Compound	Space group	System	Functional	Result
MoTcBr7	C2/m	-	r²SCAN+rVV10	maximum local moment m_max 2.10 μ_B; magnetization 0.00 T; FM stabilisation energy against the most favourable competing order -26 meV per magnetic atom
KAl2TaO6 (potassium aluminum tantalum oxide)	C2/m	-	r2SCAN	density 5.64 g/cm^3; decomposition energy ΔEd (compound minus competing phases) 40 meV/atom; E_coh 6.38 eV per atom
intermetallic Fe3In	Pm-3m	-	r2SCAN	maximum local moment m_max 2.77 μ_B; magnetization 1.62 T; magnitude of the spin polarisation of the Fermi-level density of states 37 %; FM stabilisation energy against the most favourable competing order 129 meV per magnetic atom
Ga2O3 (gallium oxide)	Im-3m	(211) slab	r2SCAN	E_vac − E_VBM 7.71 eV
NiCr2ZrO6 (nickel chromium zirconium oxide)	R-3	-	r²SCAN+U	maximum local moment m_max 2.42 μ_B; magnetization 0.00 T; FM stabilisation energy against the most favourable competing order -45 meV per magnetic atom
YTiBO5	P-1	no spin	r2SCAN	cell volume per atom 10.3 Å^3/atom
MgMoF8 (magnesium molybdenum fluoride)	P2/c	-	r²SCAN+rVV10	ΔEf -3.02 eV per atom
LiBeAlO3 (lithium beryllium aluminum oxide)	R3m	-	derived from r²SCAN and from AFQMC on cohesion (with the RPA's size correction)	cohesive energy density from auxiliary-field quantum Monte Carlo 0.762 eV/Å³